Calculated properties

With r2SCAN, we obtain for Y2Ti2GeSi [P4mm] a Ge quadrupolar coupling constant CQ (absolute value) of 9.30 MHz, a highest NQR transition frequency for Ge of 1.55 MHz, a principal EFG component Vzz at the Si site of 0.60 ×10²¹ V/m² and an EFG asymmetry parameter η at the Si site of 0.00.
With r2SCAN, we obtain for LaHfPt2Al [I-4m2] a Hf quadrupolar coupling constant CQ (absolute value) of 1330 MHz, a highest NQR transition frequency for Hf of 285 MHz, a principal EFG component Vzz at the Pt site of 31.7 ×10²¹ V/m² and an EFG asymmetry parameter η at the Pt site of 0.37.
Calculations on Ir2SrGeAs [I4mm, tetragonal] with r2SCAN yield an Ir quadrupolar coupling constant CQ (absolute value) of 117 MHz and a highest NQR transition frequency for Ir of 59.1 MHz.
Calculations on Sr2PdAu [P21/m] with r2SCAN yield an Au quadrupolar coupling constant CQ (absolute value) of 241 MHz and a highest NQR transition frequency for Au of 125 MHz.